Computed values

We ran DFT (LDA) on the (010) surface of VW₃ in Cmmm (8.9 Å film) and found that its electronic density of states near the Fermi level (within about 0.2 eV) is 0.792 states/eV per atom.
When MgO (rocksalt, Fm-3m) is measured, the electron affinity is 0.85 eV (300 K). When the (11-20) surface of B4 MgO (6.6 Å film) is calculated with vdW-DF-C09, the CBM depth below vacuum is 2.32 eV.
We ran DFT (r2SCAN) on a two-dimensional crystal of In₄Te₂SeS and found that its computed energy gap is 1.73 eV.
We ran PBE0 on the neutral Br vacancy (VBr) (next to 1 Li) in Cs₄LiFeBr₈ in P4/mmm (28-atom cell) (remark: doubtful) and found that its computed largest gap near EF is 2.521 eV.
We ran PBE+D3(BJ) on LiO₄I in I4₁/a and found that its a-axis lattice constant is 4.876 angstrom, its c lattice constant is 12.46 angstrom, its theoretical density is 4.435 g cm⁻³, its mean nearest-neighbour distance is 1.855 angstrom and its avg. interlayer spacing is 3.116 angstrom.
When Pb substituting for Al (site 1 of 2) in YTiAl2O6 in R3 (25% Pb) is calculated with B3LYP (remark: doubtful: the cells may differ in a second way, such as a distortion that only some of them made, so their differences needn't come from the stated change), the computed largest gap near EF is 2.481 eV, the computed E_gap (HOMO-LUMO) is 1.127 eV and the largest atomic spin magnetic moment is 0.403 Bohr magnetons.
When Si₂GeN₄ in Imma is calculated with hybrid DFT (HSE06), the computed energy gap is 3.22 eV.
We ran PET-OMat-S (machine-learned potential) on the (110) surface of Fe₂CoNi in P4/mmm (4.0 Å film) and found that its surface energy γ is 1.97 J/m2.
We ran DFT-PBEsol on Ta substituting for Ti in Ag2CdTiO4 in P-3m1 (1 in 4) (remark: doubtful) and found that its electronic density of states near the Fermi level (within about 0.4 eV) is 0.700 states/eV per atom.
When Sn₂PtS₂Se₄ in Cm is calculated with GLLB-SC, the reciprocal of the direction-averaged inverse hole effective mass is 0.384 m_0.
We ran LAK on TaNbC₂ in Pmm2 and found that its electronic density of states near the Fermi level (within about 0.4 eV) is 0.711 states/eV per atom.
When InGaPAs in R3m is calculated with DFT-PBE, the computed energy gap is 0.15 eV.